## Mg2SiO4 (Cmc2_1), Cu-for-Si substitution, 1/6 substitution
rVV10 results
theoretical widest band gap in the vicinity of the Fermi level: 4.008 eV
theoretical occupied-unoccupied gap: 0.340 eV
experiment: undoped Mg2SiO4 (forsterite, Pnma): band gap = 8.8 eV

## LiNbO3-type ZnTiO3, Ag-for-Zn substitution, doped with 12.5% silver
r²SCAN results
theoretical widest band gap in the vicinity of the Fermi level: 2.404 eV
theoretical occupied-unoccupied gap: 0.000 eV
experiment: undoped ZnTiO3 (R-3): band gap = 3.06 eV